Simulation summary

## alpha-NaOH in Cmcm, No. 63, -1.5% axial strain in the [100] direction
HSEsol results
calculated band gap: 4.4 eV

## AlB3As4 in P-43m, No. 215
GFN1-xTB (tight binding) results
volume: 15 Å³ per atom